We ran DFT-PBEsol on the (100) surface of LaNb2Al4 (I4/mmm) (10.5 Å film) and found that its surface energy σ is 1.7 J/m2.
When Se-site P (next to 2 Cu and 2 Rh) in RhCu2Se4 (P2/m, monoclinic) (1 in 16) is calculated with DFT-r2SCAN, the lattice constant a is 5.960 Å, the cell length b is 3.866 Å, the length of lattice vector c is 6.204 Å, the mean dopant-site bond length (CN = 4) is 2.352 Å and the per-atom volume change ΔV/V_0 is -1.511 %.
When ordered Ba0.5Sr0.5(10-10) (P-3m1, trigonal) (14.7 Å film) is calculated with WC, the DOS within ~0.2 eV of E_F is 1.843 states/eV per atom.
We ran DFT-HSE06 on the (10-10) surface of Nb2NiAl3 (P63/mmc) (4.4 Å film) and found that its DOS within ~0.2 eV of E_F is 0.560 states/eV per atom.
We ran OFR2 on NaCl-type mercury polonide and found that its DOS within ~0.4 eV of E_F is 0.556 states/eV per atom.
We ran DFT-HSE06 on O-site Si (next to 1 Sn and 2 Ti) in TiSn2O4 (P4_2/mbc, tetragonal) (1 in 16) and found that its length of lattice vector c is 6.023 Å, its mean dopant-site bond length (CN = 3) is 2.652 Å and its per-atom volume change ΔV/V_0 is 5.342 %.
When Se-site I (next to 3 Cd and 3 Pb) in CdPb4Se2Te3 (Cm, monoclinic) (1 in 6) is calculated with PET-OMat-S (machine-learned potential), the substitution energy E_sub is 0.0 eV.
We ran PBEsol+SOC on Pd-site Fe in PdZrSrTe3 (P2_1/m, monoclinic) (1 in 4) (remark: doubtful: the moment doesn't fit the electron count, so bands are partly filled on this k-mesh) and found that its net spin magnetisation per cell is 2.216 Bohr magnetons, its maximum local spin moment is 2.629 Bohr magnetons and its highest atom-resolved orbital moment m_L in absolute value is 0.133 Bohr magnetons.
When Hf substituting for Sr in Sr2CaInN (P4/mmm) (1 in 12) is calculated with DFT-PBEsol, the DOS within ~0.4 eV of E_F is 0.721 states/eV per atom.
When HgNaF3(11-20) (R3c, rhombohedral) (5.9 Å film) is calculated with DFT (LDA), the electron affinity is 5.2 eV.
We ran DFT-r2SCAN on Ni2Co3Fe(100) (C2/m, monoclinic) (10.4 Å film) (remark: doubtful: it includes the strain energy of another functional's geometry) and found that its surface energy σ is 2.5 J/m2.
We ran DFT-PBEsol on VCrCsCl6 (P312, trigonal) and found that its maximum local spin moment is 3.030 Bohr magnetons.